{"formula": "triclinic Lu3SbO7", "sg": "No. 2", "xc": "r2SCAN", "electrons per atom (filled shells, Sb 5p)": 1.1, "band centre from the valence band top (filled shells, Sb 5p) [eV]": -4.91, "electrons per atom (filled shells, O 2p)": 5.0, "band centre from the valence band top (filled shells, O 2p) [eV]": -2.43}
{"formula": "tetragonal BaAuSnGe2", "sg": "No. 107", "xc": "r2SCAN", "electrons per atom (filled shells, Sn 5p)": 2.9, "band centre from the Fermi level (filled shells, Sn 5p) [eV]": -3.36, "electrons per atom (filled shells, Ge 4s)": 1.7, "band centre from the Fermi level (filled shells, Ge 4s) [eV]": -8.27, "electrons per atom (filled shells, Ge 4p)": 3.0, "band centre from the Fermi level (filled shells, Ge 4p) [eV]": -3.14}
{"formula": "triclinic C30H14F10", "sg": "No. 2", "xc": "r2SCAN+rVV10", "electrons per atom (filled shells, C 2p)": 2.6, "band centre from the valence band top (filled shells, C 2p) [eV]": -5.85, "electrons per atom (filled shells, H 1s)": 0.7, "band centre from the valence band top (filled shells, H 1s) [eV]": -6.59, "electrons per atom (filled shells, F 2p)": 5.0, "band centre from the valence band top (filled shells, F 2p) [eV]": -7.39}
{"formula": "monoclinic Y2ZnTiO6", "sg": "No. 14", "xc": "r2SCAN", "electrons per atom (filled shells, O 2p)": 5.0, "band centre from the valence band top (filled shells, O 2p) [eV]": -2.16}
{"formula": "hexagonal Ce3CuSiS7", "sg": "No. 173", "xc": "r2SCAN", "electrons per atom (filled shells, Ce 5d)": 1.7, "electrons per atom (filled shells, Ce 4f)": 1.2, "band centre from the valence band top (filled shells, Ce 4f) [eV]": -0.24, "electrons per atom (filled shells, Cu 3d)": 9.7, "band centre from the valence band top (filled shells, Cu 3d) [eV]": -2.58, "electrons per atom (filled shells, Si 3p)": 2.1}
{"formula": "cubic MnRh3S4", "sg": "No. 215", "xc": "r2SCAN", "electrons per atom (filled shells, Mn 3d)": 5.9, "band centre from the Fermi level (filled shells, Mn 3d) [eV]": -2.69, "electrons per atom (filled shells, Rh 4d)": 8.1, "band centre from the Fermi level (filled shells, Rh 4d) [eV]": -3.15, "electrons per atom (filled shells, S 3p)": 4.3, "band centre from the Fermi level (filled shells, S 3p) [eV]": -5.35}
{"formula": "tetragonal Rh2CoAl", "sg": "No. 123", "xc": "r2SCAN", "electrons per atom (filled shells, Rh 4d)": 8.5, "band centre from the Fermi level (filled shells, Rh 4d) [eV]": -3.03, "electrons per atom (filled shells, Co 3d)": 7.5, "band centre from the Fermi level (filled shells, Co 3d) [eV]": -3.02, "electrons per atom (filled shells, Al 3p)": 2.1, "band centre from the Fermi level (filled shells, Al 3p) [eV]": -4.36}
{"formula": "monoclinic Zn2Ga3", "sg": "No. 12", "xc": "r2SCAN", "electrons per atom (filled shells, Zn 3d)": 10, "band centre from the Fermi level (filled shells, Zn 3d) [eV]": -7.90, "electrons per atom (filled shells, Ga 4s)": 1.3, "band centre from the Fermi level (filled shells, Ga 4s) [eV]": -5.86, "electrons per atom (filled shells, Ga 4p)": 2.3, "band centre from the Fermi level (filled shells, Ga 4p) [eV]": -4.45}
{"formula": "tetragonal ErTi2Ga4", "sg": "No. 139", "xc": "r2SCAN", "electrons per atom (filled shells, Er 5d)": 2.2, "band centre from the Fermi level (filled shells, Er 5d) [eV]": -2.35, "electrons per atom (filled shells, Ti 3d)": 2.9, "band centre from the Fermi level (filled shells, Ti 3d) [eV]": -1.52, "electrons per atom (filled shells, Ga 4s)": 1.1, "band centre from the Fermi level (filled shells, Ga 4s) [eV]": -6.81}
{"formula": "tetragonal Ag2FeSnS4", "sg": "No. 121", "xc": "r2SCAN", "electrons per atom (filled shells, Sn 5p)": 1.9, "electrons per atom (filled shells, S 3p)": 4.8, "band centre from the valence band top (filled shells, S 3p) [eV]": -3.72}
{"formula": "Sc2MnFeGe2", "sg": "Ibam", "xc": "r2SCAN", "electrons per atom (filled shells, Ge 4s)": 1.4, "band centre from the Fermi level (filled shells, Ge 4s) [eV]": -9.08, "electrons per atom (filled shells, Ge 4p)": 3.5, "band centre from the Fermi level (filled shells, Ge 4p) [eV]": -2.88}
{"formula": "TaV2Au2", "sg": "I4/mmm", "xc": "r2SCAN", "electrons per atom (filled shells, Ta 5d)": 4.1, "band centre from the Fermi level (filled shells, Ta 5d) [eV]": -2.38, "electrons per atom (filled shells, V 3d)": 3.9, "band centre from the Fermi level (filled shells, V 3d) [eV]": -1.95, "electrons per atom (filled shells, Au 5d)": 9.6, "band centre from the Fermi level (filled shells, Au 5d) [eV]": -5.06}
{"formula": "orthorhombic SrZnGa2Ge", "sg": "No. 44", "xc": "r2SCAN", "electrons per atom (filled shells, Zn 3d)": 10, "band centre from the Fermi level (filled shells, Zn 3d) [eV]": -7.73, "electrons per atom (filled shells, Ga 4s)": 1.2, "band centre from the Fermi level (filled shells, Ga 4s) [eV]": -6.96, "electrons per atom (filled shells, Ga 4p)": 2.6, "band centre from the Fermi level (filled shells, Ga 4p) [eV]": -3.60}
{"formula": "monoclinic Pt8Zn2Al", "sg": "No. 12", "xc": "r2SCAN", "electrons per atom (filled shells, Pt 5d)": 9.1, "band centre from the Fermi level (filled shells, Pt 5d) [eV]": -3.45, "electrons per atom (filled shells, Zn 3d)": 10, "band centre from the Fermi level (filled shells, Zn 3d) [eV]": -7.39, "electrons per atom (filled shells, Al 3p)": 2.2, "band centre from the Fermi level (filled shells, Al 3p) [eV]": -4.93}
{"formula": "tetragonal VCr2Co5", "sg": "No. 139", "xc": "r2SCAN", "electrons per atom (filled shells, V 3d)": 4.0, "band centre from the Fermi level (filled shells, V 3d) [eV]": -2.70, "electrons per atom (filled shells, Cr 3d)": 5.1, "band centre from the Fermi level (filled shells, Cr 3d) [eV]": -2.22, "electrons per atom (filled shells, Co 3d)": 7.8, "band centre from the Fermi level (filled shells, Co 3d) [eV]": -2.72}
{"formula": "triclinic C10H15Cl2N3Zn", "sg": "No. 2", "xc": "r2SCAN+rVV10", "electrons per atom (filled shells, N 2p)": 3.7, "band centre from the valence band top (filled shells, N 2p) [eV]": -4.45, "electrons per atom (filled shells, H 1s)": 0.7, "band centre from the valence band top (filled shells, H 1s) [eV]": -5.51, "electrons per atom (filled shells, Zn 3d)": 10, "band centre from the valence band top (filled shells, Zn 3d) [eV]": -4.62}
{"formula": "monoclinic Ac(OH)2Br", "sg": "No. 11", "xc": "r2SCAN", "electrons per atom (filled shells, Ac 6d)": 1.1, "band centre from the valence band top (filled shells, Ac 6d) [eV]": -2.33, "electrons per atom (filled shells, Ac 5f)": 0.4, "band centre from the valence band top (filled shells, Ac 5f) [eV]": -1.98, "electrons per atom (filled shells, O 2p)": 4.8, "band centre from the valence band top (filled shells, O 2p) [eV]": -2.47}
{"formula": "orthorhombic LaAuGe3", "sg": "No. 63", "xc": "r2SCAN", "electrons per atom (filled shells, La 5d)": 2.0, "band centre from the Fermi level (filled shells, La 5d) [eV]": -3.13, "electrons per atom (filled shells, La 4f)": 0.2, "band centre from the Fermi level (filled shells, La 4f) [eV]": -1.55, "electrons per atom (filled shells, Au 5d)": 9.5, "band centre from the Fermi level (filled shells, Au 5d) [eV]": -5.58}
{"formula": "orthorhombic Mg3MnN4", "sg": "No. 31", "xc": "r2SCAN", "electrons per atom (filled shells, Mn 3d)": 5.0, "band centre from the Fermi level (filled shells, Mn 3d) [eV]": -4.46, "electrons per atom (filled shells, N 2p)": 4.5, "band centre from the Fermi level (filled shells, N 2p) [eV]": -3.23}
{"formula": "Cu3TiF8", "sg": "P1", "xc": "r2SCAN+U", "electrons per atom (filled shells, Cu 3d)": 9.6, "band centre from the valence band top (filled shells, Cu 3d) [eV]": -2.17, "electrons per atom (filled shells, Ti 3d)": 1.7, "band centre from the valence band top (filled shells, Ti 3d) [eV]": -6.58, "electrons per atom (filled shells, F 2p)": 5.6, "band centre from the valence band top (filled shells, F 2p) [eV]": -5.54}
{"formula": "orthorhombic Zr6Au5In", "sg": "No. 71", "xc": "r2SCAN", "electrons per atom (filled shells, Zr 4d)": 3.1, "band centre from the Fermi level (filled shells, Zr 4d) [eV]": -2.02, "electrons per atom (filled shells, Au 5d)": 9.5, "band centre from the Fermi level (filled shells, Au 5d) [eV]": -5.10, "electrons per atom (filled shells, In 5s)": 1.2, "band centre from the Fermi level (filled shells, In 5s) [eV]": -6.21}
{"formula": "CeReH9", "sg": "P63/mmc", "xc": "r2SCAN", "electrons per atom (filled shells, Ce 5d)": 1.5, "band centre from the Fermi level (filled shells, Ce 5d) [eV]": -5.82, "electrons per atom (filled shells, Ce 4f)": 1.5, "band centre from the Fermi level (filled shells, Ce 4f) [eV]": -0.38, "electrons per atom (filled shells, Re 5d)": 6.0, "band centre from the Fermi level (filled shells, Re 5d) [eV]": -5.86}
{"formula": "Dy2CdS4", "sg": "Fd-3m", "xc": "r2SCAN+rVV10", "electrons per atom (filled shells, Dy 5d)": 1.8, "electrons per atom (filled shells, Cd 4d)": 10, "band centre from the valence band top (filled shells, Cd 4d) [eV]": -7.54, "electrons per atom (filled shells, S 3p)": 4.9, "band centre from the valence band top (filled shells, S 3p) [eV]": -1.72}
{"formula": "KLi2Ga2Ge2", "sg": "R-3m", "xc": "r2SCAN", "electrons per atom (filled shells, K 3p)": 6.0, "band centre from the Fermi level (filled shells, K 3p) [eV]": -14.92, "electrons per atom (filled shells, Ga 4s)": 1.1, "band centre from the Fermi level (filled shells, Ga 4s) [eV]": -6.98, "electrons per atom (filled shells, Ga 4p)": 2.4, "band centre from the Fermi level (filled shells, Ga 4p) [eV]": -3.59}
{"formula": "tetragonal HfAl8", "sg": "No. 139", "xc": "r2SCAN", "electrons per atom (filled shells, Hf 5d)": 3.5, "band centre from the Fermi level (filled shells, Hf 5d) [eV]": -2.56, "electrons per atom (filled shells, Al 3p)": 2.1, "band centre from the Fermi level (filled shells, Al 3p) [eV]": -4.29}
{"formula": "monoclinic CsKTiSeS2", "sg": "No. 12", "xc": "r2SCAN+rVV10", "electrons per atom (filled shells, Se 4p)": 4.9, "band centre from the valence band top (filled shells, Se 4p) [eV]": -0.92, "electrons per atom (filled shells, S 3p)": 4.8, "band centre from the valence band top (filled shells, S 3p) [eV]": -1.71}
{"formula": "orthorhombic Sc2MoRu3", "sg": "No. 65", "xc": "r2SCAN", "electrons per atom (filled shells, Sc 3d)": 1.8, "band centre from the Fermi level (filled shells, Sc 3d) [eV]": -2.45, "electrons per atom (filled shells, Mo 4d)": 5.0, "band centre from the Fermi level (filled shells, Mo 4d) [eV]": -3.41, "electrons per atom (filled shells, Ru 4d)": 7.4, "band centre from the Fermi level (filled shells, Ru 4d) [eV]": -2.71}
{"formula": "monoclinic Ba2Bi2S5", "sg": "No. 12", "xc": "r2SCAN+rVV10", "electrons per atom (filled shells, Ba 5p)": 6.0, "band centre from the valence band top (filled shells, Ba 5p) [eV]": -12.58, "electrons per atom (filled shells, Bi 6s)": 2.0, "band centre from the valence band top (filled shells, Bi 6s) [eV]": -10.03, "electrons per atom (filled shells, Bi 6p)": 2.2, "electrons per atom (filled shells, S 3p)": 5.0}
{"formula": "K3PmBi2Se6", "sg": "C2/m", "xc": "r2SCAN+rVV10", "electrons per atom (filled shells, K 3p)": 6.0, "band centre from the valence band top (filled shells, K 3p) [eV]": -13.15, "electrons per atom (filled shells, Pm 5d)": 1.8, "electrons per atom (filled shells, Bi 6s)": 2.0, "band centre from the valence band top (filled shells, Bi 6s) [eV]": -9.69, "electrons per atom (filled shells, Bi 6p)": 2.2}
{"formula": "NaBa2LaF8", "sg": "I-4m2", "xc": "r2SCAN", "electrons per atom (filled shells, Ba 5p)": 5.9, "band centre from the valence band top (filled shells, Ba 5p) [eV]": -8.04, "electrons per atom (filled shells, La 5d)": 0.9, "band centre from the valence band top (filled shells, La 5d) [eV]": -1.53, "electrons per atom (filled shells, La 4f)": 0.2, "band centre from the valence band top (filled shells, La 4f) [eV]": -0.70}
{"formula": "monoclinic Hf4Mn2In5", "sg": "No. 10", "xc": "r2SCAN", "electrons per atom (filled shells, In 5p)": 2.2, "band centre from the Fermi level (filled shells, In 5p) [eV]": -3.07}
{"formula": "rhombohedral Co3Ga2Al2", "sg": "No. 166", "xc": "r2SCAN", "electrons per atom (filled shells, Co 3d)": 8.0, "band centre from the Fermi level (filled shells, Co 3d) [eV]": -1.90, "electrons per atom (filled shells, Ga 4s)": 1.1, "band centre from the Fermi level (filled shells, Ga 4s) [eV]": -7.10, "electrons per atom (filled shells, Ga 4p)": 2.3, "band centre from the Fermi level (filled shells, Ga 4p) [eV]": -3.85}